First-principles data

Ti4S2Se5Te [P3m1]
functional: optPBE-vdW
E_f: -1.18 eV per atom